[r2SCAN] AlSiTe [R-3m]: net magnetization = 0.0 μ_B/atom
[HSE06] AgGa₅S₈ [P-42m]: net magnetization = 0.0 μ_B/atom
[r2SCAN+U] thortveitite-type Mn₂O₇P₂: net magnetization = 0.0 μ_B/atom
[r2SCAN+U] CrMn₅O₈ [C2/m] (remark: the magnetic order is undecided): net magnetization = 0.0 μ_B/atom
[r2SCAN] Sc5O7 [C2/m]: net magnetization = 0.0 μ_B/atom
[r2SCAN] KMn₂N₂ [I4/mmm] (remark: the magnetic order is undecided): net magnetization = 0.0 μ_B/atom
[r2SCAN] GaTe₂Tl [I4/mcm]: net magnetization = 0.0 μ_B/atom
[r2SCAN+U] MnSnF4 [Cmc21]: net magnetization = 0.0 μ_B/atom
[r2SCAN] Mo₂Na₂O₇ [Cmce]: net magnetization = 0.0 μ_B/atom
[r2SCAN+rVV10] Ge₅Te₆ [R-3m]: net magnetization = 0.0 μ_B/atom
[r2SCAN+U] AlFeO₆Sr₂ [Fm-3m]: net magnetization = 0.0 μ_B/atom
[r2SCAN] Os₂Y [Fd-3m]: net magnetization = 0.0 μ_B/atom
[LDA] AlBiMg₁₄ [P-6m2]: net magnetization = 0.0 μ_B/atom
[r2SCAN] CHf₄O [P2₁/c]: net magnetization = 0.0 μ_B/atom
[r2SCAN+rVV10] Ag₃STe [P-1]: net magnetization = 0.0 μ_B/atom
[r2SCAN] CrZrN2 [Pnma]: net magnetization = 0.0 μ_B/atom
[r2SCANh] Bi₂Se₄Sn [R-3m]: net magnetization = 0.0 μ_B/atom
[r2SCAN] TiMo3B4 [Amm2]: net magnetization = 0.0 μ_B/atom
[r2SCAN+U] Bi₂O₆W [Aea2]: net magnetization = 0.0 μ_B/atom
[r2SCAN] Ni5Ge [Cmme]: net magnetization = 0.0 μ_B/atom
[r2SCAN] C₃Mo₂Zr₂ [C2/m]: net magnetization = 0.0 μ_B/atom
[r2SCAN] Hf₃N₈Nd₅ [R-3m] (remark: 4f moments left out): net magnetization = 0.0 μ_B/atom
[r2SCAN+rVV10] AsNaZn [P4/nmm]: net magnetization = 0.0 μ_B/atom
[HSE06] Nb₂O₁₅Sr₄Ti₃ [R-3m]: net magnetization = 0.0 μ_B/atom